Simulation summary

Task: estimate the RPBE result for CH2 adsorbed on the bare (0001) facet of Ru (undissociated, 0.99 molecules/nm²).
Answer: shortest adsorbate–surface C–Ru distance 2.08 Å